DFT results

trigonal Ge1 S3 Sn2 (P-3m1, No. 164) | PET-OMat-S (machine-learned potential) | bulk modulus B_0: 56 GPa